At the r2SCAN level, a Ga atom (with a share of the trapped electrons; neighbours O at 1.92, 1.93 and 1.94 Å; nearest metal Zn at 2.49 Å; 1.62 Å from the defect) at an O vacancy holding one H (charge -1; as H on metal; the missing O was bonded to 1 Ga and 2 Zn; nearest metals Ga at 1.6 Å, Zn at 1.7 Å, Zn at 2.3 Å, Zn at 3.1 Å and Zn at 3.2 Å) in amorphous mixed oxide of indium, gallium and zinc in the atomic proportions 1:1:4 (remark: not checked against measurements; a learned potential made the glass; metals trap two of the electrons, and in HSE06 such forms are almost never as stable as charge +1; without the cell's charged background, about 0.2 eV higher per unit of positive charge; with the core hole its sign may differ) shows an initial-state contribution to the Ga 1s binding energy shift from the average over Ga atoms in the defect-free film of 0.10 eV and a ΔE$_{B}$(Ga 1s, initial state) with respect to the same site in the defect-free cell of -0.06 eV.

According to r2SCAN, a Ga atom (bonded to 5 O; 3.17 Å from the defect) at interstitial H (charge -1; as H on metal; nearest metals Ga at 1.5 Å, In at 2.3 Å, Ga at 3.2 Å, In at 3.3 Å and Ga at 3.3 Å) in a-In-Ga-O (cation ratio In:Ga = 1:1) (remark: not checked against measurements; a learned potential made the glass; usually not the lowest form at this charge; without the cell's charged background, about 0.2 eV higher per unit of positive charge; with the core hole its sign may differ) has an initial-state contribution to the Ga 1s binding energy shift from the average over Ga atoms in the defect-free film of 0.27 eV and a ΔE$_{B}$(Ga 1s, initial state) with respect to the same site in the defect-free cell of -0.17 eV.

At the r2SCAN level, a Ga atom (bonded to 4 O; 3.51 Å from the defect) at an O vacancy (charge 0; the missing O was bonded to 3 Ga; nearest metals Ga at 1.5 Å, Ga at 1.8 Å, Ga at 2.4 Å, Zn at 3.2 Å and Ga at 3.5 Å) in a-Ga-Zn-O (cation ratio Ga:Zn = 5:1) (remark: not checked against measurements; a learned potential made the glass; with the core hole its sign may differ) shows an initial-state contribution to the Ga 1s binding energy shift from the average over Ga atoms in the defect-free film of 0.16 eV and a ΔE$_{B}$(Ga 1s, initial state) with respect to the same site in the defect-free cell of -0.11 eV.

According to r2SCAN, a Ga atom (neighbours O at 1.90, 1.92, 1.99 and 2.01 Å; H at 1.63 Å; nearest metal Ga at 2.84 Å; 1.63 Å from the defect) at interstitial H (charge -1; as H on metal; nearest metals Ga at 1.6 Å, Ga at 1.8 Å, Ga at 2.8 Å, In at 3.0 Å and Ga at 3.2 Å) in amorphous mixed oxide of indium, gallium and zinc in the atomic proportions 1:2:1 (remark: not checked against measurements; a learned potential made the glass; usually not the lowest form at this charge; without the cell's charged background, about 0.2 eV higher per unit of positive charge; with the core hole its sign may differ) has an initial-state contribution to the Ga 1s binding energy shift from the average over Ga atoms in the defect-free film of -0.36 eV and a ΔE$_{B}$(Ga 1s, initial state) with respect to the same site in the defect-free cell of -0.41 eV.

According to r2SCAN, a Ga atom (with a share of the trapped electrons; neighbours O at 1.85, 1.91 and 1.98 Å; nearest metal Ga at 2.44 Å; 4.99 Å from the defect) at interstitial H (charge -1; as a hydroxyl; nearest metals Ga at 2.6 Å, Ga at 2.6 Å, Ga at 2.7 Å, Ga at 2.8 Å and Ga at 3.0 Å) in a-In-Ga-O (cation ratio In:Ga = 1:5) (remark: not checked against measurements; a learned potential made the glass; metals trap two of the electrons, and in HSE06 such forms are almost never as stable as charge +1; includes a lasting rearrangement of the glass; without the cell's charged background, about 0.2 eV higher per unit of positive charge; with the core hole its sign may differ) has an initial-state contribution to the Ga 1s binding energy shift from the average over Ga atoms in the defect-free film of 0.40 eV and a ΔE$_{B}$(Ga 1s, initial state) with respect to the same site in the defect-free cell of -0.03 eV.

At the r2SCAN level, a Ga atom (bonded to 4 O; 3.44 Å from the defect) at an O vacancy with one H 2.6 Å away (charge -1; as H on metal; the missing O was bonded to 2 In and 1 Ga; the metals nearest to the vacant site are In at 1.4 Å, In at 1.9 Å, Ga at 2.2 Å, In at 3.4 Å and In at 3.4 Å) in a-In-Ga-O (cation ratio In:Ga = 2:1) (remark: not checked against measurements; a learned potential made the glass; metals trap two of the electrons, and in HSE06 such forms are almost never as stable as charge +1; without the cell's charged background, about 0.2 eV higher per unit of positive charge; with the core hole its sign may differ) shows an initial-state contribution to the Ga 1s binding energy shift from the average over Ga atoms in the defect-free film of -0.17 eV and a ΔE$_{B}$(Ga 1s, initial state) with respect to the same site in the defect-free cell of -0.01 eV.

At the r2SCAN level, a Ga atom (bonded to 4 O; 3.09 Å from the defect) at an O vacancy with one H 2.3 Å away (charge -1; as H on metal; the missing O was bonded to 1 In and 3 Ga; the metals nearest to the vacant site are Ga at 1.6 Å, Ga at 1.7 Å, Ga at 2.3 Å, In at 2.7 Å and Ga at 3.3 Å) in amorphous In-Ga oxide (In:Ga = 1:2) (remark: not checked against measurements; a learned potential made the glass; metals trap two of the electrons, and in HSE06 such forms are almost never as stable as charge +1; without the cell's charged background, about 0.2 eV higher per unit of positive charge; with the core hole its sign may differ) shows an initial-state contribution to the Ga 1s binding energy shift from the average over Ga atoms in the defect-free film of 0.25 eV and a ΔE$_{B}$(Ga 1s, initial state) with respect to the same site in the defect-free cell of -0.26 eV.

At the r2SCAN level, a Ga atom (bonded to 4 O; 3.74 Å from the defect) at an O vacancy (charge +2; the missing O was bonded to 2 Ga and 1 Zn; nearest metals Zn at 2.0 Å, Ga at 2.3 Å, Ga at 2.6 Å, In at 3.0 Å and Ga at 3.7 Å) in amorphous In-Ga-Zn oxide (In:Ga:Zn = 1:4:1) (remark: not checked against measurements; a learned potential made the glass; includes a lasting rearrangement of the glass; without the cell's charged background, about 0.2 eV higher per unit of positive charge; with the core hole its sign may differ) shows an initial-state contribution to the Ga 1s binding energy shift from the average over Ga atoms in the defect-free film of -0.18 eV and a ΔE$_{B}$(Ga 1s, initial state) with respect to the same site in the defect-free cell of -0.22 eV.